Calculated properties

formula & space group & system & method & result \\
\hline
PdNb$_2$S$_6$ & C2/m, No. 12 & uniaxial strain ε = -1% along [010] & HSE06+D3(BJ) & average DOS within approximately ±0.2 eV of the Fermi level 0.087 states/eV per atom \\
Ti$_3$AuIn$_2$ & P4/mmm, No. 123 & ε$_{biax}$ = +1.5% in the (001) plane & r2SCAN meta-GGA & average DOS within approximately ±0.2 eV of the Fermi level 0.857 states/eV per atom; strain energy per atom 3.808 meV atom⁻¹; average in-plane stress (σ$_{xx}$ + σ$_{yy}$)/2 (tensile > 0) 2.480 GPa \\
CoAu$_5$ & Cmmm, No. 65 & constrained to the CoPt$_5$ lattice & LAK & average DOS within approximately ±0.2 eV of the Fermi level 0.301 states/eV per atom; near-E$_F$ spin polarization -19.74 %; largest local magnetic moment (spin contribution) 1.941 μB \\
Y$_3$PdZn$_2$ & P4/mmm, No. 123 & uniaxial strain ε = -1.2% along [001] & DFT-LDA & average DOS within approximately ±0.2 eV of the Fermi level 0.689 states/eV per atom \\